- MoInBaF6 [P-3]: DFT-HSE06 theoretical energy gap 2.76 eV
- Ga2TiF6 [C2/m]: DFT-HSE06 theoretical energy gap 3.23 eV